Simulation summary

| Compound | Symmetry | Method | Result |
|---|---|---|---|
| Sr3W2O9 | R-3m | r2SCAN | V/N 12.8 Å³ per atom |
| EuRhSi (europium rhodium silicide) | P4/nmm, tetragonal | PBE | E_f -0.88 eV per atom |
| S2O3Cl4 | P-1 | r²SCAN+D4 | D_calc 2.25 g/cm^3; energy above the convex hull of competing phases 66 meV per atom |
| Cs2Zn3S4 (cesium zinc sulfide) | Ibam, orthorhombic | PBE | theoretical band gap Eg 2.72 eV |